HSE06 run on H_i near the a-HfO2/a-InGaZn4O7 interface, 3.9 Å from interface 2 in a-InGaZn4O7, bonded to 1 O for q = +1 and to 2 Zn for q = -1 (remark: one site in one model) finished: total spin magnetic moment (q = +1) = 0.00 Bohr magnetons, H–O bond length, the shortest bond of the H atom, in charge state +1 = 0.969 Å, IAO charge of the H atom, charge state +1 = 0.37 e
r2SCAN ΔSCF run on alpha-quartz SiO2 (P3221), Ge on Si's site next to a vacancy of O, charge 0, atom: Ge with 3 O at 1.77 to 1.78 Å and 1 Si at 2.45 Å, part of the defect (remark: such values missed their lab check) finished: Ge 2p core-level binding energy shift relative to substitutional Ge on the Si site in charge state 0 = -0.74 eV, initial-state Ge 2p binding-energy shift with respect to the Ge_Si defect with charge 0 = -0.36 eV, final-state relaxation contribution to the Ge 2p BE shift (reference: Ge on the Si sublattice at charge 0) = -0.38 eV